Simulation summary

crystal & symmetry & system & functional & remark & result \\
\hline
InGaAsSb & Pmm2 & -2.4% axial strain in the [100] direction & LDA & - & energy relative to the unstrained structure 4.123 meV per atom; uniaxial stress (tension positive) -1.998 GPa \\
Zr4CN2 & I4/mmm & +3% uniaxial strain along [110] & PET-OMat-S (machine-learned potential) & - & energy relative to the unstrained structure 9.199 meV per atom; uniaxial stress (tension positive) 6.641 GPa \\
AuBiAsCl & R3m & - & SevenNet-0+D3(BJ) (machine-learned potential) & - & lowest ω$_{opt}$(Γ) (< 0 if imaginary) -102.9 1/cm \\
Mo$_3$O & P-31c & - & PBE & doubtful: it includes the strain energy of another functional's geometry & formation enthalpy -0.26 eV/atom \\
Al$_5$C$_3$N & P6$_3$/mmc & uniaxial strain ∥ [0001]: +2%, transverse dimensions constant & PBEsol & - & CBM effective mass 0.35 mₑ \\
PZT 50/50 & I4mm & ε$_{biax}$ = -2.4% in the (001) plane & r²SCAN & - & lattice parameter a 5.556 Å; D$_{calc}$ 7.869 g/cm³; mean nearest-neighbour distance 2.027 Å \\
LiHgH$_2$ & P4/mmm & under 10 GPa pressure & PBEsol & - & computed energy band gap 0.00 eV \\
HfZrO4 & P-4m2 & - & HSE06@PBE & - & computed energy band gap 6.27 eV \\